With transition-state theory on HSE06-D3(BJ)//r²SCAN+rVV10 with a ωB97M-V cluster correction, we obtain for the etch step (*Si)3Si(NH2) + H2O(g) → (*Si)2Si(NH2)(OH) + *SiH (H2O breaking the Si-Si back bond) on H-Si(111) surface with each top Si atom singly terminated (cell area 1.15 nm²) (remark: r2SCAN+rVV10 missed its lab check on barriers) a log10(r/s⁻¹) for barrier crossing per vacant site from the gas at 1 Torr and 25 °C of -27.7, a log10(r/s⁻¹) for barrier crossing per vacant site from the gas at 1 Torr and 250 °C of -15.1, a log10(r/s⁻¹) for barrier crossing per vacant site from the gas at 1 Torr and 600 °C of -8.3, a log10 k (k in s⁻¹, reaction from the adsorbed state, 25 °C) of -21.8 and a log10 k (k in s⁻¹, reaction from the adsorbed state, 250 °C) of -7.9.